Computed values

* sapphire (aluminum(III) oxide), complex of H in an interstitial position and O-site C, N↑ − N↓ equivalent to 1 μB at q = -2 and 0 μB at q = -3: DD-r²SCAN (remark: one charge is never the lowest (negative U); the pair isn't bound at some charges) trap level Et − Ev (2-/3-) 6.52 eV, trap depth Ec − Et (2-/3-) 3.63 eV
* a-InGaZnO4 at a low density of 5.24 g/cm³, In atom (bonded to 5 O; 3.49 Å from the defect) at an O vacancy with one H 2.5 Å away (charge -1; as H on metal; the missing O was bonded to 1 In and 2 Zn; the metals nearest to the vacant site are Zn at 1.2 Å, In at 1.9 Å, Zn at 2.8 Å, Ga at 3.1 Å and Ga at 3.4 Å): HSE06 on r²SCAN geometries (remark: such values missed their lab check, which had only other elements; a learned potential made the glass; metals trap two of the electrons, and in HSE06 such forms are almost never as stable as charge +1) ¹¹⁵In quadrupolar coupling constant C_Q -313 MHz
* amorphous Si2N2O surface with 1.7 NH2/nm², 3.4 OH/nm² and 3.4 NH/nm², etch step (*NH)2(*O)Si(OH) + HF(g) + NH3(g) → (*NH)(*O)SiF(OH) + *NH2 + NH3(g) (HF breaking the Si-N back bond, with NH3 as the proton's relay), 1.18 nm² slab cell, reaction at the Si with starting bonds of 1.62 and 1.66 Å to O and 1.70 and 1.73 Å to N, of which the 1.73 Å one is cleaved: RPBE//r²SCAN+rVV10 (remark: not checked against measurements; a proton is already shared or passed in the adsorbed state; one patch of a glass that a learned potential made; one site of one small amorphous model; the surface is metastable, as it has a lower form) co-adsorption energy of the two reactant molecules (negative if bound) -0.97 eV
* non-crystalline Ga-Zn oxide of metal composition Ga:Zn = 5:1, O atom (bonded to 2 Ga and 1 Zn; 3.73 Å from the defect) at an O vacancy (charge 0; the missing O was bonded to 3 Ga; nearest metals Ga at 1.5 Å, Ga at 1.6 Å, Ga at 2.1 Å, Ga at 3.6 Å and Ga at 3.7 Å): DFT-r2SCAN (remark: such values missed their lab check; a learned potential made the glass) NQCC C_Q for ¹⁷O 4.83 MHz, EFG asymmetry parameter η 0.37
* the aqueous cleavage of the Hf-O bond of Hf(OH)3-OHf(OH)3 (a cluster model of HfO2) by HF, 4 further explicit waters, etchant at 1 mol/L, a path on which the metal first binds the new group: ωB97M-V/C-PCM//B3LYP-D4 (remark: this method missed its lab check; includes the metal's uptake of water; the metal may hold too few waters; forms with a further bridge, which can be much lower, were left out) Gibbs free energy of the product complex relative to the separated reactants at 25 °C -190.8 kJ/mol
* cubic diindium trioxide, In-site Y, In site with O coordination number 6 and average bond distance 2.19 Å, supercell moment 1 μB for charge +1, 0 μB for charge 0: DFT-HSE06 (remark: the host also self-traps holes; from an extrapolated curve; such barriers missed their lab check, and real ones can be far lower) classical h⁺ capture barrier (CCD curve crossing, q_initial = 0) 0.15 eV, Marcus activation energy for hole capture by the defect in charge state 0 0.19 eV
* diamond (carbon), Au substitutional, N↑ − N↓ equivalent to 1 μB at q = +2 and 2 μB at q = +1: HISS (remark: the spin is unsure; this method missed its lab check) trap level Et − Ev (2+/1+) 0.78 eV, trap depth Ec − Et (2+/1+) 5.24 eV
* intermediate in the aqueous cleavage of the Si-H bond of Si(OH)-H on an edge of a ten-atom cage cut from silicon and capped with H, as on a (100) face (a cluster model of silicon) by F⁻ with NH4⁺, 3 further explicit waters, etchant at 1 mol/L, its parts already together, associative path; at this point: adduct: ωB97M-V/SMD//B3LYP-D4 Wiberg bond index of the Si–H bond to the leaving group 0.79, IAO charge on the central Si atom 0.84 e, charge of the departing H atom in the intrinsic atomic orbital basis -0.27 e, Si–F Wiberg index for the newly created bond 0.30
* clean SrO-terminated (001) surface of tetragonal SrTiO3, etch step SF6(g) → 2 F (each on 2 Sr) + SF4 (on 1 Sr), where the SF4 is held only through its F, with no bond from its S to the surface (SF6 breaking its S-F bond), 1.21 nm² supercell: transition-state theory on r²SCAN+rVV10 (remark: not checked against measurements; a spin crossing wasn't calculated) log10(rate/s⁻¹) per free site, from the gas at 1 Torr and 25 °C -0.1, log10(rate/s⁻¹) per free site, from the gas at 1 Torr and 250 °C 1.7, log10(rate/s⁻¹) per free site, from the gas at 1 Torr and 600 °C 3.0, log10 of the surface reaction rate constant in s⁻¹ at 25 °C, from the adsorbed state 6.2, log10 of the surface reaction rate constant in s⁻¹ at 250 °C, from the adsorbed state 9.5, log10 of the surface reaction rate constant in s⁻¹ at 600 °C, from the adsorbed state 11.4
* amorphous In-Ga oxide (In:Ga = 2:1), O atom (of a hydroxyl; neighbours In at 2.13 Å (which has 5 O), In at 2.14 Å (6 O); H at 0.977 Å; 0.98 Å from the defect) at interstitial H (charge +1; as a hydroxyl; nearest metals In at 2.6 Å, In at 2.8 Å, In at 2.8 Å, Ga at 3.3 Å and In at 3.6 Å), 1 eV broadening, energy scale calibrated to ZnO's measured peak: LAK with a full core hole on r²SCAN geometries (remark: not checked against measurements; a learned potential made the glass) O K-edge XAS peak cross-section (1st of 4 peaks) 0.70 Mb, σ_peak (O K-edge, 2nd of 4 peaks) 1.10 Mb, absolute height of the 3rd of 4 oxygen K-edge absorption peaks 0.78 Mb, σ_peak (O K-edge, peak 4 of 4) 0.48 Mb
* diamond-cubic Ge (space group Fd-3m), interstitial C, at the measured lattice, charge +1, spin 1/2, about C2v symmetry, nucleus: Ge with 4 Ge at 2.43 to 2.45 Å, 7.04 Å from the atom with the most spin, mean of 4 alike: DFT-HSE06 (remark: the isotropic part lacks core polarization) germanium-73 hyperfine tensor eigenvalue closest to zero -1.03 MHz, principal HFCC A(⁷³Ge), intermediate in magnitude -1.06 MHz, principal component of A(⁷³Ge) with the largest absolute value -1.52 MHz
* V_As defect in the vicinity of the interface between HfO2 and the Ga-terminated (001) surface of GaAs, interface 1, upper (001) surface of GaAs, cation-terminated, adjoining HfO2: site 1.8 Å within GaAs, bonded to 4 Ga: HISS (remark: one site in one model; the same calculation in HSE06 missed its lab check) +3/+1 CTL relative to the GaAs VBM 0.30 eV, +1/0 CTL relative to the GaAs VBM 1.19 eV, 0/-1 CTL relative to the GaAs VBM 1.16 eV
* dititanium nitride (space group P42/mnm), Nb diffusing interstitially: DFT-r2SCAN μ(Nb) in the lowest-energy state 0 μB, defect-induced volume change upon relaxation, lowest-energy state 13.7 Å³, d_min(Nb-N) in the lowest-energy configuration 2.10 Å
* single Mo adatom on Ta(110) with 0.25 ML Co substituted into the top layer: r²SCAN+rVV10 (remark: not checked against measurements; the adatom is metastable, as it's lower once it enters or rearranges the surface; the slab's magnetism may be an artefact; the added element's arrangement is assumed) Ea for exchange with a surface atom 0.376 eV
* β-trisilicon tetranitride, complex of N-site C and Si-site B, N site in a shell of 3 Si, mean radius 1.74 Å, charge states -1 and -2 with net moments of 1 μB and 0 μB respectively, the -1 state being metastable: DD-r²SCAN (remark: the pair isn't bound at some charges) mass-weighted lattice relaxation ΔQ between the -1 and -2 charge states 0.92 amu^½ Å, peak atomic displacement for the -1/-2 charge-state pair 0.08 Å
* hydroxylated (-111) facet of m-HfO2 bearing 2.3 terminal and 2.3 bridging OH groups plus 2.3 adsorbed H2O per nm², C atom (in C9H17N2Zr; bonded to 3 H and N; one of 4 alike) of the adsorbed product of the step O-H* + ZrCp(NMe2)3 → O-Zr(C5H5)(NMe2)2* + HNMe2, at a coverage of 0.76/nm²: r²SCAN on r²SCAN+rVV10 geometries (remark: the product may have lower forms) ground-state QTAIM charge of C 0.40 e, final-state Bader charge of C, including the core-hole charge -0.75 e, ΔN_Bader of the adsorbate (core-hole state minus ground state, overestimates charge transfer) 0.09, highest minus lowest initial-state C 1s core-level shift (CLS) among like atoms 0.67 eV
* gaseous ZnCl(OtBu), name: (tert-butoxo)chlorozinc: binary-encounter-Bethe (BEB) theory on G0W0 levels//ωB97X-D3(BJ) (remark: not checked against measurements) total EI cross section (100 eV) 18.7 Å², total EI cross section (200 eV) 15.5 Å², total EI cross section (500 eV) 9.52 Å², total EI cross section (1000 eV) 5.93 Å²
* orthorhombic ZrO2 (space group Pbca, antipolar), -1% biaxial strain relative to the polar phase's (011) plane, lowest-energy orientation for this phase: HSE06 on r²SCAN+rVV10 geometries (remark: not checked against measurements) highest occupied electronic level measured from that of the polar Pca2_1 film, with energies lined up at the anions -0.14 eV, conduction band minimum relative to that of the polar Pca21 film (aligned at the anions) -0.18 eV
* clean β-Ga2O3(010), ordered monolayer of the phosphonic acid C6H7O3P (R-PO(OH)2 → RPO3H* + H*, R = phenyl, H* on a surface anion), surface density 1.46 molecules per nm², 1 in each cell: optB88-vdW on rev-vdW-DF2 geometries (remark: this kind of calculation missed its lab check; such changes were mostly too negative; protons moved, so the layer isn't quite the equation's product) ΔΦ (vacuum level shift, no band bending) 0.69 eV
* amorphous In-Ga oxide (In:Ga = 3:1), O atom (bonded to 4 In; 2.74 Å from the defect) at an O vacancy holding two H (charge 0; as two H on metals; the missing O was bonded to 3 In and 1 Ga; nearest metals In at 2.1 Å, Ga at 2.2 Å, In at 2.3 Å, In at 2.4 Å and In at 3.3 Å): DFT-r2SCAN (remark: such values missed their lab check; a learned potential made the glass) NQCC C_Q for ¹⁷O 2.09 MHz, EFG asymmetry parameter η 0.67
* α-cristobalite SiO2(101) with 4.9 single silanols per nm², etch step (*O)3SiF + HF(g) + H2O(g) → (*O)2SiF2 + *OH + H2O(g) (HF breaking the Si-O back bond, with H2O as the proton's relay; biaxially strained by +4%), 1.76 nm² cell: ωB97M-V//r²SCAN+rVV10 with a CCSD(T) cluster correction (remark: not checked against measurements) co-adsorption energy of both molecules before reaction (negative if bound) -1.20 eV, net reaction energy including product desorption, relative to the separated reactants -0.27 eV, ΔE from separated reactants to adsorbed products, prior to desorption -0.88 eV, energy to desorb the gaseous product 0.61 eV
* reaction MoO2(acac)2(g) + 2 Si2H6(g) → Mo(s) + 2 CH3C(O)CHCCH2(g) + 4 SiO(g) + 7 H2(g), acac: acetylacetonate: r²SCAN+rVV10//rev-vdW-DF2 (remark: this method missed its lab check, putting depositions too far uphill) reaction energy from total electronic energies 11.22 eV, free energy change of the reaction at 200 °C, 1 bar of each gas 3.78 eV, free energy change of the reaction at 300 °C, 1 bar of each gas 2.40 eV, free energy change of the reaction at 400 °C, 1 bar of each gas 1.03 eV
* P42/nmc tetragonal ZrO2 containing 6.25% strontium and 6.25% tungsten on the metal sites, no applied stress, one SQS realization with cell contents Zr28Sr2W2O64: DFT-PBEsol (remark: not checked against measurements) average high-frequency dielectric constant ε∞ 5.54
* orthorhombic Pca2_1 ZrO2 with La and Sc on 3.12% and 3.12% of the cation sites and compensating V_O on 1.56% of the O sites, no applied stress, one SQS realization with cell contents Zr30LaScO63: r²SCAN+rVV10 average volume per cation 34.13 Å³, average polar distortion amplitude per anion, measured from the fluorite positions 0.280 Å